DFT results

BaCu2BP in I4mm by OFR2 -> volume 17 Å³ per atom